First-principles data

As substituting for S in a sheet of ZrS2 (under +1% of biaxial strain in its plane, 4.17% As) was studied in GGA-PBE, where its E_vac − EF equals 6.25 eV.

Within GGA-PBEsol, the ScZnAlO4 (11-20) surface (R3m) (8.0-Å-thick slab) is found to have an electron affinity χ of 2.82 eV.

Within GGA-PBEsol, SnSi5 (Imm2) is found to have a calculated smallest direct gap of 0.488 eV.

FeMnSSe (R3m) was studied in GGA-PBEsol, where its net magnetization equals 1.24 Bohr magnetons per atom.